DFT results

Calculations on a vacuum-separated HfO$_{2}$ (010) slab containing 6 cation planes and constructed from the non-centrosymmetric orthorhombic structure (space group Pca2_1) (polar axis c, 2×1 cell, bare, doped with 2 N for O and 1 O vacancy per 53 Å² cell, dopants in the outermost cation layer at the face with the higher vacuum level before doping) with one-shot HSE06 on r²SCAN+rVV10 orbitals and geometries (remark: not checked against measurements; the k-mesh can miss a band edge) yield a vacuum level minus VBM at the face whose vacuum level was higher before doping of 8.31 eV, an IP (face with the lower vacuum level prior to doping) of 8.61 eV, an EA on the side with the higher vacuum level before dopant incorporation of 3.27 eV, an EA, face with the lower undoped vacuum level of 3.57 eV and a calculated energy gap (counting any surface states) of 5.04 eV.